compound & space group & case & theory & remark & ΔHf [eV per atom] & measured \\
\hline
NbTaS5 & #38 & - & DFT-PBE & - & -0.6 & - \\
SnCaLi2O4 & #164 & - & DFT (LDA) & - & -2.3 & - \\
SnCo2Ta & #225 & - & MACE-MPA-0 (machine-learned potential) & - & -0.1 & - \\
Li3CsO2 & #164 & - & SevenNet-l3i5 (machine-learned potential) & - & -1.3 & - \\
Sr3LiSbO6 & #167 & - & PW91 & - & -2.6 & - \\
InScAlN3 & #44 & - & DFT-PBEsol & - & -1.0 & - \\
Zn2Hg3Cd3Se8 & #35 & - & DFT (LDA) & - & -0.4 & - \\
Fe3Ge & Pm-3m & - & DFT-PBEsol & - & -0.1 & - \\
AlScN2 & #123 & - & DFT-PBE & - & -1.4 & - \\
MoWNb2S8 & #25 & - & r²SCAN+rVV10 & - & -1.1 & - \\
fluorite TiO2 & Fm-3m & - & MACE-MPA-0 (machine-learned potential) & - & -2.9 & TiO2 (phase not stated): formation enthalpy = -939.7 kJ/mol (298.15 K) \\
B2NSb & P3m1 & - & PET-OMat-S (machine-learned potential) & - & 0.8 & - \\
Al2SeS & #11 & - & DFT (LDA) & - & -0.8 & - \\
AuInSb2 & #156 & - & MACE-MPA-0 (machine-learned potential) & - & 0.0 & - \\
MoTiS2Se2 & #156 & - & rev-vdW-DF2 & - & -1.0 & - \\
HfAl2PbO6 & #155 & - & vdW-DF-C09 & doubtful: it includes the strain energy of another functional's geometry & -2.9 & - \\
Hf3PbBa2O9 & #123 & - & DFT-PBE & - & -3.1 & - \\
Ga2CuLiS4 & #39 & - & DFT-PBEsol & - & -0.8 & - \\
CdMnS2 & P3m1 & - & DFT-PBEsol & doubtful: it includes the strain energy of another functional's geometry & -0.5 & - \\
magnesium zirconate & #99 & - & DFT (r2SCAN) & - & -3.0 & - \\
AlInSe3 & #194 & - & DFT-PBE & - & -0.6 & - \\
GePb3C4 & R3m & - & DFT-PBEsol & - & 1.3 & - \\
Ru7Pt & Im-3m & - & DFT-PBE & doubtful: it includes the strain energy of another functional's geometry & 0.6 & - \\
zinc sulfide & #186 & initial space group P63mc, form 1 & DFT-PBE & doubtful: the k-mesh, or the interpolation on it, may be too coarse & -0.8 & ZnS (phase not stated): formation enthalpy = -205.98 kJ/mol (298.15 K) \\